Calculated properties

Calculations on TlKGe (P42/mmc) with r2SCAN+rVV10 yield a magnetic moment of 0.00 μB/atom. With r²SCAN, we obtain for Ga2MgGeO6 (R3) a volume of 9.6 Å³/atom. With r²SCAN, we obtain for AlAuZn2Se4 (I-4) a volume of 23.5 Å³/atom. With GGA-PBEsol, we obtain for Ca3Tb2Si3O12 (Ia-3d) an electronic permittivity of 3.48, a lowest optical vibration at Γ of 53 cm⁻¹, a highest vibration at Γ, with the longitudinal shift of 953 cm⁻¹ and a width of negative permittivity between 770 and 1250 cm⁻¹ of 120 cm⁻¹.